DFT results

According to DFT-PBEsol, Ga2AlIn4P7 (Imm2) has a hole mass (harmonic mean over directions) of 0.194 m_e, a shear modulus (Hill average) of 38.66 GPa, a Young's modulus (Hill average) of 98.72 GPa, a highest zone-centre vibration of the computed cell of 427.4 cm⁻¹, an energy of mixing from Ga2Al5P7 and Ga2In5P7 in the Imm2 structure of -1.605 meV/atom and a Poisson's ratio (Hill average) of 0.277. According to HLE16, rhombohedral ordered Rb$_{2}$Se$_{0.5}$Te$_{0.5}$ (R$\bar{3}$m) (remark: doubtful) has a hole mass (harmonic mean over directions) of 4.747 m_e. At the DFT-PBEsol level, tetragonal Lu$_{2}$Zn$_{2}$AsSbO$_{2}$ (P4mm) (remark: doubtful) shows a hole mass (harmonic mean over directions) of 0.260 m_e. At the DFT-r2SCAN level, tetragonal CuAlI$_{4}$ (I$\bar{4}$) (remark: doubtful) shows a hole mass (harmonic mean over directions) of 1.406 m_e. At the DFT-PBEsol level, cubic LiZrRhSn (F$\bar{4}$3m) shows a hole mass (harmonic mean over directions) of 0.942 m_e, a shear modulus (Hill average) of 72.76 GPa, a Young's modulus (Hill average) of 185.6 GPa, an elastic constant C11 of 202.5 GPa and an elastic constant C12 of 105.3 GPa. According to rVV10, As4SO3 (P1) (remark: doubtful: the gap is so narrow that the bands may be inverted) has a hole mass (harmonic mean over directions) of 0.669 m_e. According to DFT-r2SCAN, monoclinic LiCdGaTe$_{3}$ (Cm) has a hole mass (harmonic mean over directions) of 0.360 m_e, a shear modulus (Hill average) of 13.83 GPa, a Young's modulus (Hill average) of 36.20 GPa, a Poisson's ratio (Hill average) of 0.309 and a longitudinal speed of sound in a polycrystal of 3.162 km/s. According to DFT-PBEsol, Ba4AsP11 (P1) (remark: doubtful) has a hole mass (harmonic mean over directions) of 0.865 m_e. At the DFT-PBEsol level, CsScS2 (C2/c) shows a hole mass (harmonic mean over directions) of 1.451 m_e. At the DFT-r2SCAN level, Pb6S3SeTe2 (C2/m) (remark: doubtful) shows a hole mass (harmonic mean over directions) of 0.141 m_e. According to r2SCAN+D4, monoclinic Cs$_{2}$LaBiS$_{4}$ (P2/m) has a hole mass (harmonic mean over directions) of 0.619 m_e. According to r2SCAN-L, cubic AlVO$_{4}$ (F$\bar{4}$3m) (remark: doubtful) has a hole mass (harmonic mean over directions) of 1.879 m_e. According to mTASK, tetragonal ordered Ga$_{0.8}$Al$_{0.2}$N (I$\bar{4}$) has a hole mass (harmonic mean over directions) of 0.455 m_e. According to SCAN, monoclinic BaMg$_{3}$SnN$_{4}$ (Cm) (remark: doubtful) has a hole mass (harmonic mean over directions) of 1.050 m_e. At the mBJ level, tetragonal LiAg$_{2}$SbS$_{4}$ (I$\bar{4}$) shows a hole mass (harmonic mean over directions) of 1.516 m_e. According to DFT-PBEsol, monoclinic KSeO$_{2}$Br (P2$_{1}$/m) (remark: doubtful) has a hole mass (harmonic mean over directions) of 0.587 m_e.